Computed values

Calculations on MgAg2 (space group Cmcm) with MACE-MPA-0 (machine-learned potential) (remark: without LO-TO splitting) yield a highest Γ-point phonon frequency of 222 cm-1.
With PET-OMat-S (machine-learned potential), we obtain for cubic HfNiGe (space group F-43m) (remark: without LO-TO splitting) a highest Γ-point phonon frequency of 237 cm-1.
Calculations on δ-AuSn (space group P63/mmc) with PET-MAD-S 1.6 (machine-learned potential) (remark: without LO-TO splitting) yield a highest Γ-point phonon frequency of 160 cm-1.
With r²SCAN, we obtain for Sr2CaGa3Sn3H3 (space group R3) (on the lattice of Sr2CaGa3Ge3H3) (remark: without LO-TO splitting) a highest Γ-point phonon frequency of 1343 cm-1.
Calculations on monoclinic ordered Ta0.25Nb0.75Se2 (space group P2/m) with SevenNet-0 (machine-learned potential) (remark: without LO-TO splitting) yield a highest Γ-point phonon frequency of 253 cm-1.
Calculations on orthorhombic AgCuS (space group Cmcm) (+1.5% biaxial strain in the (001) plane) with PBEsol (remark: doubtful: it relaxed to a cell whose proportions differ from the given one's by over 8%; without LO-TO splitting) yield a highest Γ-point phonon frequency of 295 cm-1.
With r²SCAN, we obtain for C15 CaPd2 (at 8 GPa) (remark: without LO-TO splitting) a highest Γ-point phonon frequency of 290 cm-1.
Calculations on monoclinic NiTi with r²SCAN (remark: without LO-TO splitting) yield a highest Γ-point phonon frequency of 256 cm-1.